First-principles data

With r2SCAN+rVV10, we obtain for TlErTe2 (R-3m) a theoretical density of 7.78 g cm⁻³ and an energy relative to competing phases of -51 meV per atom. Experimentally, it has a density of 7.58 g/cm³ (α-NaFeO2 type, X-ray density). With r2SCAN, we obtain for Pt15HfSe16 (Fmm2) a theoretical density of 10.33 g cm⁻³, an energy relative to competing phases of 99 meV per atom, a cohesive energy (E_coh) of 4.54 eV/atom and a Fermi-level density of states of 0.24 per eV per atom. Calculations on InAlTe3 (#9) with r2SCAN yield a theoretical density of 4.97 g cm⁻³, an energy relative to competing phases of 3 meV per atom and a cohesive energy (E_coh) of 3.07 eV/atom. Calculations on Ti4Fe (#87) with r2SCAN yield a theoretical density of 5.29 g cm⁻³, an energy relative to competing phases of 42 meV per atom, a cohesive energy (E_coh) of 4.73 eV/atom and a Fermi-level density of states of 1.12 per eV per atom. With r2SCAN, we obtain for Heusler Co2TaAl a theoretical density of 10.45 g cm⁻³, an energy relative to competing phases of -103 meV per atom, a cohesive energy (E_coh) of 5.73 eV/atom and a Fermi-level density of states of 0.19 per eV per atom. Calculations on brownmillerite (Ca2FeAlO5) with r2SCAN+U yield a theoretical density of 3.73 g cm⁻³ and an energy relative to competing phases of -1 meV per atom. Experimentally, Ca2FeAlO5 (Ima2) has a density of 3.77 g/cm³ (printed as relative density). With r2SCAN+U, we obtain for Ni2V2O7 (#14) a theoretical density of 4.40 g cm⁻³ and an energy relative to competing phases of -5 meV per atom. Calculations on Ti4GaC2 (P63/mmc) with r2SCAN yield a theoretical density of 5.04 g cm⁻³, an energy relative to competing phases of 43 meV per atom, a cohesive energy (E_coh) of 6.06 eV/atom and a Fermi-level density of states of 0.36 per eV per atom.